First-principles data

| Crystal | Functional | Remark | Result |
|---|---|---|---|
| glassy Ge0.25Te0.25Se0.5 | r²SCAN+rVV10 | a learned potential made the glass | specific heat capacity in the harmonic approximation at 100 K 0.198 J/g·K; specific heat capacity in the harmonic approximation at 150 K 0.233 J/g·K; specific heat capacity in the harmonic approximation at 200 K 0.250 J/g·K; specific heat capacity in the harmonic approximation at 250 K 0.260 J/g·K; specific heat capacity in the harmonic approximation at 300 K 0.265 J/g·K; specific heat capacity in the harmonic approximation at 400 K 0.271 J/g·K |
| glassy Al0.92Zr0.08O1.54 | r²SCAN+rVV10 | a learned potential made the glass | specific heat capacity in the harmonic approximation at 500 K 0.933 J/g·K; specific heat capacity in the harmonic approximation at 600 K 0.982 J/g·K |
| glassy In0.57Hf0.24Zn0.12Ga0.07O1.56 | r²SCAN+rVV10 | a learned potential made the glass | specific heat capacity in the harmonic approximation at 100 K 0.156 J/g·K; specific heat capacity in the harmonic approximation at 150 K 0.226 J/g·K; specific heat capacity in the harmonic approximation at 200 K 0.278 J/g·K; specific heat capacity in the harmonic approximation at 250 K 0.317 J/g·K; specific heat capacity in the harmonic approximation at 300 K 0.344 J/g·K; specific heat capacity in the harmonic approximation at 400 K 0.378 J/g·K |
| amorphous Ga21Te79 | r²SCAN+rVV10 | a learned potential made the glass | specific heat capacity in the harmonic approximation at 100 K 0.174 J/g·K; specific heat capacity in the harmonic approximation at 150 K 0.194 J/g·K; specific heat capacity in the harmonic approximation at 200 K 0.203 J/g·K; specific heat capacity in the harmonic approximation at 250 K 0.208 J/g·K; specific heat capacity in the harmonic approximation at 300 K 0.210 J/g·K; specific heat capacity in the harmonic approximation at 400 K 0.213 J/g·K |
| amorphous Si35Ba33Al32 oxynitride with 24% N | r²SCAN+rVV10 | a learned potential made the glass | specific heat capacity in the harmonic approximation at 100 K 0.202 J/g·K; specific heat capacity in the harmonic approximation at 150 K 0.290 J/g·K; specific heat capacity in the harmonic approximation at 200 K 0.363 J/g·K; specific heat capacity in the harmonic approximation at 250 K 0.422 J/g·K; specific heat capacity in the harmonic approximation at 300 K 0.470 J/g·K; specific heat capacity in the harmonic approximation at 400 K 0.538 J/g·K |
| melt-quenched amorphous Co12Mo52Zr36 | r²SCAN | a learned potential made the glass | specific heat capacity in the harmonic approximation at 500 K 0.273 J/g·K; specific heat capacity in the harmonic approximation at 600 K 0.274 J/g·K |
| glassy Si0.66Al0.34OxNy (N/(N+O) = 0.35) | r²SCAN+rVV10 | a learned potential made the glass | specific heat capacity in the harmonic approximation at 100 K 0.214 J/g·K; specific heat capacity in the harmonic approximation at 150 K 0.373 J/g·K; specific heat capacity in the harmonic approximation at 200 K 0.514 J/g·K; specific heat capacity in the harmonic approximation at 250 K 0.634 J/g·K; specific heat capacity in the harmonic approximation at 300 K 0.734 J/g·K; specific heat capacity in the harmonic approximation at 400 K 0.882 J/g·K |
| glassy Si0.94Ca0.06OxNy (N/(N+O) = 0.27) | r²SCAN+rVV10 | a learned potential made the glass; the cells have voids | specific heat capacity in the harmonic approximation at 500 K 0.957 J/g·K; specific heat capacity in the harmonic approximation at 600 K 1.02 J/g·K |